Computed values

formula & symmetry & system & method & result & lab value \\
\hline
ordered CaGeI0.5Cl2.5 & P3m1 & - & r2SCAN+rVV10 & crystal density 3.04 g/cm^3; ΔE vs. competing phases 49 meV atom⁻¹; energy of cohesion 3.88 eV atom⁻¹ & - \\
Li2YRh3O8 & R-3m & - & r²SCAN & formation energy per atom -1.7 eV atom⁻¹ & - \\
Mg2BaN2 & P-3m1 & - & PBE & computed minimum vertical gap between the valence and conduction bands 1.41 eV & - \\
Ti2MnRh & Fm-3m & - & r²SCAN & crystal density 7.62 g/cm^3; ΔE vs. competing phases 52 meV atom⁻¹; energy of cohesion 5.04 eV atom⁻¹; DOS(E_F) 0.24 per eV per atom & - \\
TlLa3 & Pm-3m & no spin & r²SCAN & formation energy per atom -0.3 eV atom⁻¹ & - \\
O'3-MnNaO2 & - & - & r2SCAN+U & computed minimum vertical gap between the valence and conduction bands 2.24 eV & - \\
Gd2CO & R-3m & - & r²SCAN & max. atomic moment 6.93 μB; magnetisation μ_0M 2.55 T; absolute spin polarisation at the Fermi level 100 %; magnetic energy difference ΔE = E_other − E_FM (lowest-energy other order) 4 meV per magnetic atom & - \\
grimaldiite (CrO2H) & R-3m & start: HSE06 & DFT (HSE06) & HSE06 starting-point band gap for G0W0 4.81 eV & - \\
MoBr3 & P-62m & - & r2SCAN+rVV10 & formation energy per atom -0.8 eV atom⁻¹ & MoBr3 (phase not stated): formation enthalpy = -284 kJ/mol, or -0.736 eV/atom (298 K) \\
Rb4PtGe4 & I-4 & - & PBE & formation energy per atom -0.2 eV atom⁻¹ & - \\
FePdPt & Imm2 & - & PBE & max. atomic moment 3.13 μB; magnetisation μ_0M 0.97 T; absolute spin polarisation at the Fermi level 40 %; magnetic energy difference ΔE = E_other − E_FM (lowest-energy other order) 51 meV per magnetic atom & - \\
SnLuNa3O5 & C2/m & - & HSE06 & computed minimum vertical gap between the valence and conduction bands 4.57 eV & - \\